tetragonal NiCs₂BrCl₅ (No. 107), +2.4% biaxial strain parallel to (001) / DFT (r2SCAN) (remark: doubtful) / harmonic average of the effective mass of holes over crystal directions: 1.730 m0
monoclinic Li₄Ge₂S₅O (No. 8) / DFT (r2SCAN) / harmonic average of the effective mass of holes over crystal directions: 0.907 m0